When MgLu2CoO6 in R-3 is calculated with vdW-DF, the net moment is 0.10 μB per atom.

We ran OFR2 on Sn₂Al₃RuTi₃ in P6̄2m, No. 189 (remark: doubtful: it includes the strain energy of another functional's geometry) and found that its energy of formation is -0.33 eV per atom.

We ran DD-PBE0 on rhombohedral NbKO₃ in R3m, No. 160 (+1.6% biaxial strain parallel to (112̄0)) and found that its calculated band gap is 3.98 eV.

We ran HSE on HfNa₂O₃ in C2/c, No. 15 and found that its calculated smallest direct gap is 5.137 eV.

When CdNi₆Ta in P4/mmm, No. 123 is calculated with DFT-LDA, the density of states within about 0.2 eV of the Fermi level is 0.880 states/eV per atom.

We ran r²SCAN+rVV10 on ordered In₀.₇₅Al₀.₂₅N in P4̄3m, No. 215 (-1% biaxial strain parallel to (001)) and found that its energy relative to the unstrained cell is 1.621 meV/atom and its mean in-plane stress, positive in tension is -1.771 GPa.

When ZrRb₂I₆ in Fm3̄m, No. 225 is calculated with r²SCAN+rVV10, the volume is 42.3 Å³ per atom.

When Zn₃AuPt₂ in P4/mmm, No. 123 (under 1.5 GPa) is calculated with OFR2, the density of states within about 0.2 eV of the Fermi level is 0.259 states/eV per atom.

When VSrF₆ in R3̄m, No. 166 (-1% biaxial strain parallel to (112̄0)) is calculated with LDA+U, the net moment is 0.12 μB per atom.

When TiYF₆ in Fm3̄m, No. 225 is calculated with r²SCAN (remark: doubtful: the run may have ended in a false, metastable or unconverged electronic or spin state; without LO-TO splitting), the top optical phonon is 710 cm⁻¹.

When LiNaKAs in R3m, No. 160 is calculated with r²SCAN, the volume is 28.1 Å³ per atom.

We ran HSE on Ga₆AuLa in P4/mmm, No. 123 (-1% biaxial strain parallel to (100)) and found that its calculated band gap is 0.00 eV.

We ran r²SCAN on Pd₄Si in Cmmm, No. 65 and found that its lowest optical phonon at the zone centre (negative if imaginary) is 93.67 cm⁻¹.

We ran GGA-PBEsol on IrMo₃Nb₄ in Pmmm, No. 47 and found that its density of states within about 0.2 eV of the Fermi level is 0.599 states/eV per atom, its shear modulus (Hill average) is 94.13 GPa, its Young's modulus (Hill average) is 250.2 GPa, its Poisson's ratio (Hill average) is 0.329, its longitudinal speed of sound in a polycrystal is 5.813 km/s and its transverse speed of sound in a polycrystal is 2.935 km/s.

We ran GGA-PBEsol on ZnHgMg₂Cd₂S₆ in Cm, No. 8 and found that its volume is 23.1 Å³ per atom.

When Ag₂Au₂La in I4/mmm, No. 139 is calculated with HSE, the lowest optical phonon at the zone centre (negative if imaginary) is 64.74 cm⁻¹.

We ran optPBE-vdW on Hf2TaNi in P4/mmm and found that its volume is 18.2 Å³ per atom.

When BeRbCl₃ in Cmc2₁, No. 36 (+1.6% axial strain in the [001] direction) is calculated with r²SCAN, the energy relative to the unstrained cell is 0.739 meV/atom and the uniaxial stress, positive in tension is 0.542 GPa.

When CuRuHf₂ in Fm3̄m, No. 225 (-1.6% axial strain in the [110] direction) is calculated with HSE, the density of states within about 0.2 eV of the Fermi level is 0.490 states/eV per atom, the mean Fermi velocity is 4.186 10⁵ m/s, the energy relative to the unstrained cell is 2.414 meV/atom and the uniaxial stress, positive in tension is -2.591 GPa.

When ordered Mg₁.₅Zn₀.₅Ag in P4/mmm, No. 123 is calculated with MS-PBEl, the volume is 18.1 Å³ per atom.

When Al₂Ga₂PAs₃ in Amm2, No. 38 is calculated with GW (G0W0@HSE06), the calculated smallest direct gap is 2.182 eV.

When CsRbLiAlH6 in P3m1 is calculated with DFT-LDA (remark: doubtful: it includes the strain energy of another functional's geometry), the energy of mixing from Rb2LiAlH6 and Cs2LiAlH6 in the P-3m1 structure is 3.777 meV/atom.

We ran optB86b-vdW on NbPSe in Immm, No. 71 and found that its calculated band gap is 0.00 eV.

When CdPb₆S₇ in I4/mmm, No. 139 is calculated with r²SCAN (remark: without LO-TO splitting), the top optical phonon is 293 cm⁻¹.

We ran HSE on Ti3BC3 in P4/mmm and found that its density of states within about 0.2 eV of the Fermi level is 0.180 states/eV per atom, its shear modulus (Hill average) is 179.1 GPa, its Young's modulus (Hill average) is 430.7 GPa, its elastic constant C11 is 475.9 GPa, its elastic constant C12 is 125.4 GPa and its elastic constant C13 is 87.58 GPa.

We ran r²SCAN on ScHf4Cu in P4/mmm and found that its resistivity from phonons at 300 K (in the basal plane) is 65.30 μΩ cm, its resistivity from phonons at 300 K (along c) is 103.3 μΩ cm, its electron-phonon coupling constant λ is 0.540 and its electrons' mean free path at 300 K is 3.197 nm.

When Co2CrSe4 in P-42m is calculated with rVV10, the density is 5.298 g/cm³, the mean distance to the nearest neighbour is 2.309 Å, the lattice constant a is 5.326 Å, the lattice constant c is 5.368 Å and the mean distance from the Se site to its 3 nearest neighbours is 2.316 Å.

When SnRu₃Sc₂ in C2/m, No. 12 is calculated with GGA-PBEsol, the calculated band gap is 0.00 eV.

When ZnAl2SeTe3 in P1 (-1.5% uniaxial strain along [001]) is calculated with HSE, the calculated band gap is 2.46 eV.

When Hf₃CN in R3m, No. 160 is calculated with MACE-MPA-0 (machine-learned potential), the elastic constant C44 is 68.94 GPa, the Poisson's ratio (Hill average) is 0.276, the longitudinal speed of sound in a polycrystal is 4.956 km/s, the transverse speed of sound in a polycrystal is 2.755 km/s and the elastic Debye temperature is 376.1 K.

We ran r²SCAN+SOC on In₄PN₂Sb in Pm, No. 6 and found that its volume is 21.7 Å³ per atom.

We ran HSE06+BSE on AgAlS2 in P3m1 (-1.6% biaxial strain in the (11-20) plane) and found that its refractive index at 589 nm with excitons is 2.980. As measured, unstrained AgAlS2 (chalcopyrite, I-42d) has a refractive index of 2.3.